Calculated properties

* cesium lithium zirconium fluoride (CsLiZrF6) in P312, under biaxial strain of -3% in the (0001) plane: DFT (PBEsol) calculated lowest direct bandgap 7.097 eV
* SbBSe in R-3m: r2SCAN+rVV10 density of states N(E) averaged over approximately EF ± 0.2 eV 0.125 states/eV per atom, Hill-averaged shear modulus GH 26.45 GPa, Hill-averaged Young's modulus 67.71 GPa, elastic stiffness c11 141.3 GPa, elastic stiffness c12 48.72 GPa, elastic stiffness c13 13.42 GPa